DFT results

PBEsol on r2SCAN geometries run on iridium interstitial in amorphous Al2O3, energetically preferred site of each cell, arithmetic mean over cells (remark: not checked against measurements; a learned potential made the glass) finished: (+3/+2) thermodynamic transition level above the valence band edge = 0.89 eV, (+2/+1) thermodynamic transition level above the valence band edge = 1.08 eV, (+1/-1) thermodynamic transition level above the valence band edge = 2.18 eV